At the r2SCAN+rVV10 level, polar orthorhombic (Pca21) Hf0.5Zr0.5O2 with Zn on 6.25% of the cation sites and W on 6.25% of the cation sites (stress-free, one quasi-random Hf14Zr14Zn2W2O64 cell) (remark: not checked against measurements) shows a unit-cell dimension a of 5.243 Å, a unit-cell dimension along the b axis of 5.017 Å and a lattice constant c of 5.052 Å.